[EAM (force field)] Ti2CoCu (space group P4/nmm): bulk modulus = 117 GPa
[PBE] Al2VSbO8 (space group P3m1), superlattice with 2/2 periodicity: density = 2.156 g/cm³, mean nearest-neighbour distance = 1.738 Å, a-axis lattice constant = 5.785 Å, c = 18.85 Å, mean interatomic distance between vanadium and its 4 nearest neighbouring atoms = 1.721 Å, mean interatomic distance between antimony and its 4 nearest neighbouring atoms = 1.853 Å
[PBEsol] MnPtTeSe (space group Pma2), superlattice with 2/2 periodicity: mean interatomic distance between selenium and its 6 nearest neighbouring atoms = 2.640 Å
[BLYP] TaPbS2 (space group P6_3/mmc) (remark: doubtful: it includes the strain energy of another functional's geometry): formation energy = -0.79 eV/atom